Simulation summary

RPBE run on Ti substituting Ni at the Σ3 (111)[11̄0] symmetric tilt GB in Fm3̄m fluorite NiSi₂, solute concentration at the boundary of 1 atom/0.88 nm² (remark: not checked against measurements; a lower, rearranged form isn't counted; the solute relaxes over 1 Å off that site) finished: segregation energy from its most stable form, off the lattice sites beside an empty Ni site, in bulk NiSi2 (negative if bound) (most stable site) = -0.65 eV